Computed values

a-In0.56Zn0.28Al0.16O1.36 / r2SCAN+rVV10 (remark: a learned potential made the glass; this method failed its lab check; its conductivities tend to be low) / harmonic (Allen-Feldman) thermal conductivity at 100 K: 0.436 W/(m·K) / harmonic (Allen-Feldman) thermal conductivity at 150 K: 0.570 W/(m·K) / harmonic (Allen-Feldman) thermal conductivity at 200 K: 0.662 W/(m·K) / harmonic (Allen-Feldman) thermal conductivity at 250 K: 0.725 W/(m·K) / harmonic (Allen-Feldman) thermal conductivity at 400 K: 0.819 W/(m·K) / harmonic (Allen-Feldman) thermal conductivity at 500 K: 0.847 W/(m·K)
amorphous Hf50Lu38Al12 oxynitride with 50% N / r2SCAN+rVV10 (remark: a learned potential made the glass; this method failed its lab check; its conductivities tend to be low) / harmonic (Allen-Feldman) thermal conductivity at 100 K: 0.369 W/(m·K) / harmonic (Allen-Feldman) thermal conductivity at 150 K: 0.490 W/(m·K) / harmonic (Allen-Feldman) thermal conductivity at 200 K: 0.585 W/(m·K) / harmonic (Allen-Feldman) thermal conductivity at 250 K: 0.655 W/(m·K) / harmonic (Allen-Feldman) thermal conductivity at 400 K: 0.772 W/(m·K) / harmonic (Allen-Feldman) thermal conductivity at 500 K: 0.808 W/(m·K)
a-Si0.47Al0.29Li0.17Ba0.07O1.53 / r2SCAN+rVV10 (remark: a learned potential made the glass; this method failed its lab check; its conductivities tend to be low) / harmonic (Allen-Feldman) thermal conductivity at 100 K: 0.435 W/(m·K) / harmonic (Allen-Feldman) thermal conductivity at 150 K: 0.626 W/(m·K) / harmonic (Allen-Feldman) thermal conductivity at 200 K: 0.761 W/(m·K) / harmonic (Allen-Feldman) thermal conductivity at 250 K: 0.858 W/(m·K) / harmonic (Allen-Feldman) thermal conductivity at 400 K: 1.03 W/(m·K) / harmonic (Allen-Feldman) thermal conductivity at 500 K: 1.08 W/(m·K)
amorphous hafnium aluminum oxynitride (Al/(Hf+Al) = 0.29, N/(N+O) = 0.3) / r2SCAN+rVV10 (remark: a learned potential made the glass; this method failed its lab check; its conductivities tend to be low) / harmonic (Allen-Feldman) thermal conductivity at 600 K: 0.988 W/(m·K)
a-In0.55Si0.25Al0.13Zn0.07O1.59 / r2SCAN+rVV10 (remark: a learned potential made the glass; this method failed its lab check; its conductivities tend to be low) / harmonic (Allen-Feldman) thermal conductivity at 100 K: 0.383 W/(m·K) / harmonic (Allen-Feldman) thermal conductivity at 150 K: 0.498 W/(m·K) / harmonic (Allen-Feldman) thermal conductivity at 200 K: 0.576 W/(m·K) / harmonic (Allen-Feldman) thermal conductivity at 250 K: 0.629 W/(m·K) / harmonic (Allen-Feldman) thermal conductivity at 400 K: 0.715 W/(m·K) / harmonic (Allen-Feldman) thermal conductivity at 500 K: 0.743 W/(m·K)
a-Ge0.05Te0.47Se0.48 / r2SCAN+rVV10 (remark: a learned potential made the glass; this method failed its lab check; its conductivities tend to be low) / harmonic (Allen-Feldman) thermal conductivity at 100 K: 0.125 W/(m·K) / harmonic (Allen-Feldman) thermal conductivity at 150 K: 0.129 W/(m·K) / harmonic (Allen-Feldman) thermal conductivity at 200 K: 0.131 W/(m·K) / harmonic (Allen-Feldman) thermal conductivity at 250 K: 0.131 W/(m·K) / harmonic (Allen-Feldman) thermal conductivity at 400 K: 0.132 W/(m·K) / harmonic (Allen-Feldman) thermal conductivity at 500 K: 0.132 W/(m·K)
amorphous Ti62Hf30Ta8 oxide / r2SCAN+rVV10 (remark: a learned potential made the glass; this method failed its lab check; its conductivities tend to be low) / harmonic (Allen-Feldman) thermal conductivity at 100 K: 0.414 W/(m·K) / harmonic (Allen-Feldman) thermal conductivity at 150 K: 0.604 W/(m·K) / harmonic (Allen-Feldman) thermal conductivity at 200 K: 0.750 W/(m·K) / harmonic (Allen-Feldman) thermal conductivity at 250 K: 0.858 W/(m·K) / harmonic (Allen-Feldman) thermal conductivity at 400 K: 1.04 W/(m·K) / harmonic (Allen-Feldman) thermal conductivity at 500 K: 1.09 W/(m·K)
a-Ta0.74Hf0.26O2.37 / r2SCAN+rVV10 (remark: a learned potential made the glass; this method failed its lab check; its conductivities tend to be low) / harmonic (Allen-Feldman) thermal conductivity at 600 K: 0.855 W/(m·K)
a-Sn0.67Si0.25W0.08O2.08 / r2SCAN+rVV10 (remark: a learned potential made the glass; this method failed its lab check; its conductivities tend to be low) / harmonic (Allen-Feldman) thermal conductivity at 600 K: 0.722 W/(m·K)
a-C-Si-H-N (24 at.% Si, 19 at.% H and 11 at.% N, balance C, density 2.777 g/cm³) / r2SCAN+rVV10 (remark: a learned potential made the glass; this method failed its lab check; its conductivities tend to be low) / harmonic (Allen-Feldman) thermal conductivity at 600 K: 1.55 W/(m·K)
amorphous Sb24Ge18S58 / r2SCAN+rVV10 (remark: a learned potential made the glass; this method failed its lab check; its conductivities tend to be low) / harmonic (Allen-Feldman) thermal conductivity at 100 K: 0.144 W/(m·K) / harmonic (Allen-Feldman) thermal conductivity at 150 K: 0.160 W/(m·K) / harmonic (Allen-Feldman) thermal conductivity at 200 K: 0.168 W/(m·K) / harmonic (Allen-Feldman) thermal conductivity at 250 K: 0.173 W/(m·K) / harmonic (Allen-Feldman) thermal conductivity at 400 K: 0.179 W/(m·K) / harmonic (Allen-Feldman) thermal conductivity at 500 K: 0.180 W/(m·K)
a-Si–N (91 at.% Si and 9 at.% N, density 2.351 g/cm³) / r2SCAN+rVV10 (remark: a learned potential made the glass; this method failed its lab check; its conductivities tend to be low) / harmonic (Allen-Feldman) thermal conductivity at 600 K: 0.818 W/(m·K)
amorphous Si77Al15Na8 oxide / r2SCAN+rVV10 (remark: a learned potential made the glass; the cells have voids; this method failed its lab check; its conductivities tend to be low) / harmonic (Allen-Feldman) thermal conductivity at 100 K: 0.430 W/(m·K) / harmonic (Allen-Feldman) thermal conductivity at 150 K: 0.599 W/(m·K) / harmonic (Allen-Feldman) thermal conductivity at 200 K: 0.718 W/(m·K) / harmonic (Allen-Feldman) thermal conductivity at 250 K: 0.805 W/(m·K) / harmonic (Allen-Feldman) thermal conductivity at 400 K: 0.963 W/(m·K) / harmonic (Allen-Feldman) thermal conductivity at 500 K: 1.02 W/(m·K)
a-B0.34C0.66 (density 2.006 g/cm³) / r2SCAN+rVV10 (remark: a learned potential made the glass; this method failed its lab check; its conductivities tend to be low) / harmonic (Allen-Feldman) thermal conductivity at 600 K: 2.35 W/(m·K)
a-Ti0.83Al0.17O1.92 / r2SCAN+rVV10 (remark: a learned potential made the glass; this method failed its lab check; its conductivities tend to be low) / harmonic (Allen-Feldman) thermal conductivity at 600 K: 1.52 W/(m·K)
a-Hf0.35La0.25Y0.25Ti0.15O1.75 / r2SCAN+rVV10 (remark: a learned potential made the glass; this method failed its lab check; its conductivities tend to be low) / harmonic (Allen-Feldman) thermal conductivity at 600 K: 0.935 W/(m·K)
amorphous Ta43Al23Zr18Hf16 oxide / r2SCAN+rVV10 (remark: a learned potential made the glass; this method failed its lab check; its conductivities tend to be low) / harmonic (Allen-Feldman) thermal conductivity at 600 K: 0.903 W/(m·K)
a-Ta0.59Y0.22La0.19O2.09 / r2SCAN+rVV10 (remark: a learned potential made the glass; this method failed its lab check; its conductivities tend to be low) / harmonic (Allen-Feldman) thermal conductivity at 600 K: 0.817 W/(m·K)
a-Ge0.27Sb0.1Te0.29Se0.34 / r2SCAN+rVV10 (remark: a learned potential made the glass; this method failed its lab check; its conductivities tend to be low) / harmonic (Allen-Feldman) thermal conductivity at 100 K: 0.130 W/(m·K) / harmonic (Allen-Feldman) thermal conductivity at 150 K: 0.136 W/(m·K) / harmonic (Allen-Feldman) thermal conductivity at 200 K: 0.139 W/(m·K) / harmonic (Allen-Feldman) thermal conductivity at 250 K: 0.140 W/(m·K) / harmonic (Allen-Feldman) thermal conductivity at 400 K: 0.141 W/(m·K) / harmonic (Allen-Feldman) thermal conductivity at 500 K: 0.141 W/(m·K)
a-In0.61Mg0.2Zn0.19O1.305 / r2SCAN+rVV10 (remark: a learned potential made the glass; this method failed its lab check; its conductivities tend to be low) / harmonic (Allen-Feldman) thermal conductivity at 600 K: 0.864 W/(m·K)
a-Sn0.77Zn0.13W0.1O1.97 / r2SCAN+rVV10 (remark: a learned potential made the glass; this method failed its lab check; its conductivities tend to be low) / harmonic (Allen-Feldman) thermal conductivity at 100 K: 0.398 W/(m·K) / harmonic (Allen-Feldman) thermal conductivity at 150 K: 0.528 W/(m·K) / harmonic (Allen-Feldman) thermal conductivity at 200 K: 0.618 W/(m·K) / harmonic (Allen-Feldman) thermal conductivity at 250 K: 0.681 W/(m·K) / harmonic (Allen-Feldman) thermal conductivity at 400 K: 0.783 W/(m·K) / harmonic (Allen-Feldman) thermal conductivity at 500 K: 0.814 W/(m·K)
amorphous Hf56Al20Zr17Nb7 oxide / r2SCAN+rVV10 (remark: a learned potential made the glass; this method failed its lab check; its conductivities tend to be low) / harmonic (Allen-Feldman) thermal conductivity at 600 K: 1.01 W/(m·K)
amorphous silicon yttrium oxynitride (Y/(Si+Y) = 0.25, N/(N+O) = 0.4) / r2SCAN+rVV10 (remark: a learned potential made the glass; this method failed its lab check; its conductivities tend to be low) / harmonic (Allen-Feldman) thermal conductivity at 600 K: 1.04 W/(m·K)
a-In0.92W0.08Ox / r2SCAN+rVV10 (remark: a learned potential made the glass; this method failed its lab check; its conductivities tend to be low) / harmonic (Allen-Feldman) thermal conductivity at 600 K: 0.880 W/(m·K)
amorphous Bi44Ge5Te51 oxide / r2SCAN+rVV10 (remark: a learned potential made the glass; this method failed its lab check; its conductivities tend to be low) / harmonic (Allen-Feldman) thermal conductivity at 100 K: 0.278 W/(m·K) / harmonic (Allen-Feldman) thermal conductivity at 150 K: 0.351 W/(m·K) / harmonic (Allen-Feldman) thermal conductivity at 200 K: 0.402 W/(m·K) / harmonic (Allen-Feldman) thermal conductivity at 250 K: 0.438 W/(m·K) / harmonic (Allen-Feldman) thermal conductivity at 400 K: 0.497 W/(m·K) / harmonic (Allen-Feldman) thermal conductivity at 500 K: 0.515 W/(m·K)
a-Sb0.32Se0.68 / r2SCAN+rVV10 (remark: a learned potential made the glass; this method failed its lab check; its conductivities tend to be low) / harmonic (Allen-Feldman) thermal conductivity at 100 K: 0.148 W/(m·K) / harmonic (Allen-Feldman) thermal conductivity at 150 K: 0.157 W/(m·K) / harmonic (Allen-Feldman) thermal conductivity at 200 K: 0.160 W/(m·K) / harmonic (Allen-Feldman) thermal conductivity at 250 K: 0.162 W/(m·K) / harmonic (Allen-Feldman) thermal conductivity at 400 K: 0.164 W/(m·K) / harmonic (Allen-Feldman) thermal conductivity at 500 K: 0.164 W/(m·K)
amorphous Ta55Nb45 oxide / r2SCAN+rVV10 (remark: a learned potential made the glass; the cells have voids; this method failed its lab check; its conductivities tend to be low) / harmonic (Allen-Feldman) thermal conductivity at 600 K: 0.759 W/(m·K)
a-As0.28Se0.72 / r2SCAN+rVV10 (remark: a learned potential made the glass; this method failed its lab check; its conductivities tend to be low) / harmonic (Allen-Feldman) thermal conductivity at 100 K: 0.127 W/(m·K) / harmonic (Allen-Feldman) thermal conductivity at 150 K: 0.135 W/(m·K) / harmonic (Allen-Feldman) thermal conductivity at 200 K: 0.138 W/(m·K) / harmonic (Allen-Feldman) thermal conductivity at 250 K: 0.140 W/(m·K) / harmonic (Allen-Feldman) thermal conductivity at 400 K: 0.142 W/(m·K) / harmonic (Allen-Feldman) thermal conductivity at 500 K: 0.142 W/(m·K)
a-Al0.57Zn0.19Na0.14Si0.1O1.315 / r2SCAN+rVV10 (remark: a learned potential made the glass; this method failed its lab check; its conductivities tend to be low) / harmonic (Allen-Feldman) thermal conductivity at 600 K: 1.20 W/(m·K)
a-La0.61Si0.2Hf0.14Ta0.05O1.72 / r2SCAN+rVV10 (remark: a learned potential made the glass; this method failed its lab check; its conductivities tend to be low) / harmonic (Allen-Feldman) thermal conductivity at 100 K: 0.375 W/(m·K) / harmonic (Allen-Feldman) thermal conductivity at 150 K: 0.492 W/(m·K) / harmonic (Allen-Feldman) thermal conductivity at 200 K: 0.571 W/(m·K) / harmonic (Allen-Feldman) thermal conductivity at 250 K: 0.625 W/(m·K) / harmonic (Allen-Feldman) thermal conductivity at 400 K: 0.707 W/(m·K) / harmonic (Allen-Feldman) thermal conductivity at 500 K: 0.732 W/(m·K)
a-Zn0.56Sn0.44O1.44 / r2SCAN+rVV10 (remark: a learned potential made the glass; this method failed its lab check; its conductivities tend to be low) / harmonic (Allen-Feldman) thermal conductivity at 100 K: 0.452 W/(m·K) / harmonic (Allen-Feldman) thermal conductivity at 150 K: 0.590 W/(m·K) / harmonic (Allen-Feldman) thermal conductivity at 200 K: 0.683 W/(m·K) / harmonic (Allen-Feldman) thermal conductivity at 250 K: 0.747 W/(m·K) / harmonic (Allen-Feldman) thermal conductivity at 400 K: 0.846 W/(m·K) / harmonic (Allen-Feldman) thermal conductivity at 500 K: 0.875 W/(m·K)
amorphous silicon aluminum oxynitride (Al/(Si+Al) = 0.18, N/(N+O) = 0.67) / r2SCAN+rVV10 (remark: a learned potential made the glass; this method failed its lab check; its conductivities tend to be low) / harmonic (Allen-Feldman) thermal conductivity at 100 K: 0.493 W/(m·K) / harmonic (Allen-Feldman) thermal conductivity at 150 K: 0.797 W/(m·K) / harmonic (Allen-Feldman) thermal conductivity at 200 K: 1.03 W/(m·K) / harmonic (Allen-Feldman) thermal conductivity at 250 K: 1.21 W/(m·K) / harmonic (Allen-Feldman) thermal conductivity at 400 K: 1.51 W/(m·K) / harmonic (Allen-Feldman) thermal conductivity at 500 K: 1.62 W/(m·K)